Computed values

| Formula | Method | Valence offset (film less substrate) [eV] | Conduction offset (film less substrate) [eV] |
|---|---|---|---|
| Fm-3m Na2S(111) on P-3m1 CaMg2Sb2(0001) | r²SCAN+rVV10 with HSE06 band edges | -2.64 | -0.228 |